## Zr₁₀Ga₆N (space group P-31m, no. 162), N_Ga× center, 34-atom cell, from the pure elements
hybrid DFT (HSE06) results
remark: doubtful: it includes the strain energy of another functional's geometry
formation energy E_f: 0.19 eV

## Cd₂HgZn₃Te₆ (space group Pm, no. 6), V_Te× center (site 6 of 6), 24-atom cell, from the pure elements
hybrid DFT (HSE06) results
remark: doubtful: it includes the strain energy of another functional's geometry
formation energy E_f: 2.08 eV

## Ge4SeTe3 (space group Cm), neutral Se-on-Te antisite (site 1 of 2), 24-atom cell, from the pure elements
WC results
remark: doubtful: it includes the strain energy of another functional's geometry
formation energy E_f: -0.18 eV

## TaMo₃Se₄Te₄ (space group Cm, no. 8), Te_Mo× center (site 3 of 3), 24-atom cell, from the pure elements
hybrid DFT (HSE06) results
remark: doubtful: it includes the strain energy of another functional's geometry
formation energy E_f: 3.64 eV

## IrAgCu₂Al₄ (space group P3m1, no. 156), Al_Ag× center, 32-atom cell, from the pure elements
DFT-LDA results
remark: doubtful: it includes the strain energy of another functional's geometry
formation energy E_f: 0.10 eV

## LaPtSbO₆ (space group P312, no. 149), V_Pt× center, 54-atom cell, from the pure elements
DFT (PBEsol) results
formation energy E_f: 6.01 eV

## Ag₃NbSe₂Te₂ (space group Cmm2, no. 35), Nb_Te× center, 32-atom cell, from the pure elements
PET-OMat-S (machine-learned potential) results
formation energy E_f: 4.90 eV

## La₃In₃Ga (space group P-1, no. 2), Nᵢ× center, 28-atom cell, from the pure elements
PET-MAD-S 1.6 (machine-learned potential) results
formation energy E_f: -1.60 eV

## ordered Hf₀.₅Ti₀.₅C (space group P4/nmm, no. 129), V_Hf× center, 32-atom cell, from the pure elements
PET-MAD-S 1.6 (machine-learned potential) results
formation energy E_f: 9.14 eV

## Y4Ag3Ga (space group R-3m), neutral Ag vacancy (site 1 of 2), 32-atom cell, from the pure elements
DFT-LDA results
remark: doubtful: it includes the strain energy of another functional's geometry
formation energy E_f: 1.69 eV

## VCl₃ (space group P-31m, no. 162), Vac_Cl× center, 24-atom cell, V-rich
DFT (r2SCAN) results
remark: doubtful: it includes the strain energy of another functional's geometry
formation energy E_f: 0.22 eV

## Ca₂ScRh₇P₃ (space group I-4m2, no. 119), V_Rh× center (site 2 of 4), 26-atom cell, from the pure elements
DFT (PBEsol) results
formation energy E_f: 1.16 eV

## TiPd₁₂Sn₃ (space group P4/mmm, no. 123), Sn_Pd× center (site 5 of 5), 32-atom cell, from the pure elements
DFT (r2SCAN) results
formation energy E_f: 1.11 eV

## Ca₃Ag₂Al₉ (space group C2/m, no. 12), V_Ca× center (12-fold site), 28-atom cell, from the pure elements
DFT (PBEsol) results
formation energy E_f: 2.68 eV

## CaAg2Si2 (space group I4/mmm), neutral O interstitial, 25-atom cell, from the pure elements
DFT (r2SCAN) results
formation energy E_f: -2.26 eV

## Ti₃NbAl₂C₂ (space group P3m1, no. 156), V_Ti× center (site 2 of 3), 32-atom cell, from the pure elements
DFT (PBEsol) results
formation energy E_f: 5.97 eV